Simulation summary

r2SCAN gives Ru1 Si2 (space group Fm$\bar{3}$m) a formation energy of -0.24 eV atom⁻¹. Experiment gives Ru1 Si2 (phase not stated) a formation enthalpy of -16 kcal/mol (298 K).

optB88-vdW predicts that Au1 In1 Ni1 (space group F$\bar{4}$3m) has a formation energy of 0.08 eV atom⁻¹.

r²SCAN+SOC gives Ru2 V3 W1 (space group P4/mmm) a formation energy of -0.26 eV atom⁻¹.

LDA predicts that ordered MoSe$_{1.25}$S$_{0.25}$Te$_{0.5}$ (space group P1) (remark: doubtful: it includes the strain energy of another functional's geometry) has a formation energy of -0.65 eV atom⁻¹.

LDA gives Au2 Pd2 Sb1 Sn1 (space group I4mm) (remark: doubtful: it includes the strain energy of another functional's geometry) a formation energy of -0.26 eV atom⁻¹.

PBEsol predicts that B1 Cu1 Hg1 O4 Zn1 (space group I$\bar{4}$) has a formation energy of -1.21 eV atom⁻¹.

PBEsol predicts that Rb2LiInBr2Cl4 (space group P-1) has a formation energy of -1.64 eV atom⁻¹.

PBEsol predicts that Cu2 Ru1 W1 (space group Cmcm) has a formation energy of 0.21 eV atom⁻¹.

PBEsol predicts that Pt3 Sr1 Zn2 (space group P6/mmm) has a formation energy of -0.72 eV atom⁻¹.

mBEEF gives Ba2 Ca1 O6 Se1 (space group Fm$\bar{3}$m) a formation energy of -2.42 eV atom⁻¹.

MS-PBEl predicts that SrMgAuAg (space group R3m) has a formation energy of -0.50 eV atom⁻¹.

PET-MAD-S 1.6 (machine-learned potential) gives As1 In1 Li1 (space group P$\bar{3}$m1) a formation energy of -0.58 eV atom⁻¹.

r2SCAN gives Mn2 Pb3 Se2 Te3 (space group R3m) (remark: not the ground state) a formation energy of -0.57 eV atom⁻¹.

PBEsol gives B1 Ca2 Pt1 (space group R3m) a formation energy of -0.42 eV atom⁻¹.

vdW-DF-C09 predicts that LaNiAl2 (space group Cmcm) has a formation energy of -0.55 eV atom⁻¹.

PBEsol gives Ba1 Te4 Tl2 (space group Cccm) a formation energy of -0.55 eV atom⁻¹.

PET-MAD-S 1.6 (machine-learned potential) gives AgCdIrH6 (space group F-43m) a formation energy of 0.00 eV atom⁻¹.

r²SCAN+rVV10 predicts that B1 C3 Fe4 Y4 (space group I4mm) has a formation energy of -0.19 eV atom⁻¹.

AM05 predicts that Bi1 Ca1 I1 O2 (space group I4mm) has a formation energy of -1.83 eV atom⁻¹.

MACE-MPA-0 (machine-learned potential) predicts that N4 Nb2 V1 Zr1 (space group P3m1) has a formation energy of -1.19 eV atom⁻¹.

PBEsol predicts that VNi6In (space group P4/mmm) has a formation energy of -0.21 eV atom⁻¹.

PET-MAD-S 1.6+D3(BJ) (machine-learned potential) predicts that BAl4As4Sb (space group Imm2) has a formation energy of -0.26 eV atom⁻¹.

OFR2 gives Cu1 Hf1 Ni2 (space group P4/mmm) a formation energy of -0.31 eV atom⁻¹.

r2SCAN predicts that Al4 Co3 Rh1 (space group P4/mmm) has a formation energy of -0.69 eV atom⁻¹.